DFT results

Crystal	Space group	Case	Method	Median mean free path of heat-carrying phonons [nm]	Median heat-carrier speed [km/s]	Median τ_ph (heat carriers) [ps]
14H-carborundum	-	temp. 600 K	r2SCAN	110	6.7	17
vanadium trichloride	P-1, #2	temp. 300 K	r2SCAN+U+rVV10	24	2.5	8.2
pyrochlore Y₂Mn₂O₇	-	temp. 300 K	r2SCAN+U	67	4.3	12
CaY2Ge4O12	Cmme	at 600 K	r2SCAN	11	3.0	3.5
Tl₃Ca₂USe₆	C2/m, #12	temp. 300 K	r2SCAN+rVV10	32	1.5	16
CuGa3As2Te2	P-4m2	at 300 K	r2SCAN+rVV10	98	2.1	50
V7S8	P-1	at 600 K	r2SCAN	25	3.5	6.4
PdIn₆Ga₂O₈	Fm-3m, #225	temp. 300 K	r2SCAN	100	3.1	34
Cu3ScS3	R-3	at 300 K	r2SCAN	18	2.6	7.1
La₂ThS₅	Pnma, #62	temp. 600 K	r2SCAN	21	2.3	7.3
K₂Ta₄O₁₁	R-3c, #167	temp. 300 K	r2SCAN	5.2	2.4	2.8
BiAlO₃	R-3, #148	temp. 300 K	r2SCAN+rVV10	91	2.7	32
monoclinic indium orthoniobate	-	temp. 300 K	r2SCAN	38	3.1	11
Nd3MnGaS7	P63	at 300 K	r2SCAN	50	2.4	15
SrTm₂O₄	Pnma, #62	temp. 600 K	r2SCAN	14	2.6	4.9
Ca₆ZrS₈	Fm-3m, #225	temp. 600 K	r2SCAN	17	3.1	4.9
FeGe	C2/m	at 600 K	r2SCAN	4.6	2.4	2.1
BaAg₂O₄	I4₁/a, #88	temp. 300 K	r2SCAN	72	2.3	26
ordered Ba₀.₅Ca₁.₅Ge	Pmc2₁, #26	temp. 300 K	r2SCAN	11	2.0	5.0
SrMgGe₂O₆	C2/c, #15	temp. 300 K	r2SCAN	39	3.0	11
Na₆MnS₄	P6₃mc, #186	temp. 300 K	r2SCAN	16	2.4	6.4
MgHgS2	Pna21	at 300 K	r2SCAN	17	1.5	12
CaCu(AsO4)(OH)	P212121	at 600 K	r2SCAN	8.9	3.0	2.9
YCuO₃	Pnma, #62	temp. 300 K	r2SCAN	30	3.1	8.9
Na₂LiGaAs₂	Cmce, #64	temp. 300 K	r2SCAN	20	2.4	7.6
L12 VPd₃	-	temp. 300 K	r2SCAN	8.3	2.2	3.8
Y₂CuAuO₄	P-6m2, #187	temp. 600 K	r2SCAN	29	2.8	10
NiAs-type IrSn	-	temp. 600 K	r2SCAN	7.7	2.1	3.7
yttrium trifluoride	Cmcm, #63	temp. 300 K	r2SCAN	10	3.1	3.0
TlAs₂O₆	P-31m, #162	temp. 600 K	r2SCAN	5.6	2.4	1.6
Ga3AlN4	Cm	at 300 K	r2SCAN	660	4.3	130
hcp rhenium	P6₃/mmc, #194	temp. 300 K	r2SCAN	70	2.1	33